MnCu2GeTe2S2 (#42) was studied in DFT (r2SCAN), where its 3d-projected electron count per Cu site in the occupied bands equals 9.8, its DOS-weighted average of E − E_VBM over occupied Cu 3d states equals -2.33 eV, its 3d-projected electron count per Mn site in the occupied bands equals 5.4, its DOS-weighted average of E − E_VBM over occupied Mn 3d states equals -3.59 eV, its 4s-projected electron count per Ge site in the occupied bands equals 1.4 and its DOS-weighted average of E − E_VBM over occupied Ge 4s states equals -10.18 eV.
Within DFT (r2SCAN), the lanthanum ruthenium phosphide La2RuP (#38) is found to have a 5d-projected electron count per La site in the occupied bands of 2.1, a centre of gravity of the occupied La 5d states with respect to the Fermi energy of -2.19 eV, a 4f-projected electron count per La site in the occupied bands of 0.2, a centre of gravity of the occupied La 4f states with respect to the Fermi energy of -1.60 eV, a 4d-projected electron count per Ru site in the occupied bands of 7.4 and a centre of gravity of the occupied Ru 4d states with respect to the Fermi energy of -1.85 eV.
the bismuth mercury bromide BiHgBr5 (#15) was studied in r2SCAN+rVV10, where its 6s-projected electron count per Bi site in the occupied bands equals 2.0, its DOS-weighted average of E − E_VBM over occupied Bi 6s states equals -9.69 eV, its 6p-projected electron count per Bi site in the occupied bands equals 2.0, its 5d-projected electron count per Hg site in the occupied bands equals 10, its DOS-weighted average of E − E_VBM over occupied Hg 5d states equals -5.91 eV and its 4p-projected electron count per Br site in the occupied bands equals 5.4.
Within DFT (r2SCAN), the titanium tantalum boride TiTa2B2 (#127) is found to have a 3d-projected electron count per Ti site in the occupied bands of 2.9, a centre of gravity of the occupied Ti 3d states with respect to the Fermi energy of -1.46 eV, a 5d-projected electron count per Ta site in the occupied bands of 3.9, a centre of gravity of the occupied Ta 5d states with respect to the Fermi energy of -2.46 eV, a 2p-projected electron count per B site in the occupied bands of 2.6 and a centre of gravity of the occupied B 2p states with respect to the Fermi energy of -3.38 eV.
Li2Fe(CO3)(PO4) (P-1) was studied in r2SCAN+U, where its 2p-projected electron count per O site in the occupied bands equals 5.0 and its DOS-weighted average of E − E_VBM over occupied O 2p states equals -3.32 eV.
Within DFT (r2SCAN), TmMn4Al8 (I4/mmm) is found to have a 5d-projected electron count per Tm site in the occupied bands of 2.4, a centre of gravity of the occupied Tm 5d states with respect to the Fermi energy of -2.54 eV, a 3d-projected electron count per Mn site in the occupied bands of 5.9, a centre of gravity of the occupied Mn 3d states with respect to the Fermi energy of -2.38 eV, a 3p-projected electron count per Al site in the occupied bands of 2.3 and a centre of gravity of the occupied Al 3p states with respect to the Fermi energy of -3.68 eV.
C9H13NO10 (#2) was studied in r2SCAN+rVV10, where its 2p-projected electron count per C site in the occupied bands equals 2.4, its DOS-weighted average of E − E_VBM over occupied C 2p states equals -5.20 eV, its 1s-projected electron count per H site in the occupied bands equals 0.5, its DOS-weighted average of E − E_VBM over occupied H 1s states equals -6.56 eV, its 2p-projected electron count per O site in the occupied bands equals 4.7 and its DOS-weighted average of E − E_VBM over occupied O 2p states equals -3.63 eV.
K2PbTh2Te6 (C2/m) was studied in r2SCAN+rVV10, where its 3p-projected electron count per K site in the occupied bands equals 6.0, its DOS-weighted average of E − E_VBM over occupied K 3p states equals -13.48 eV, its 6s-projected electron count per Pb site in the occupied bands equals 2.0, its DOS-weighted average of E − E_VBM over occupied Pb 6s states equals -6.88 eV, its 6p-projected electron count per Pb site in the occupied bands equals 1.7 and its 6d-projected electron count per Th site in the occupied bands equals 2.4.